DFT results

- Zn₂Mg₂Cu₄Au [Imm2]: WC (remark: doubtful: it includes the strain energy of another functional's geometry) energy of mixing from AuCu4Zn4 and AuCu4Mg4 in the I4/mmm structure -16.19 meV/atom